| Formula | Space group | Method | Ni atomic magnetic moment μ(Ni) [Bohr magnetons] | Rh atomic magnetic moment μ(Rh) [Bohr magnetons] |
|---|---|---|---|---|
| Ni2RhPt9 | #123 | r2SCAN | 1.08 | 0.96 |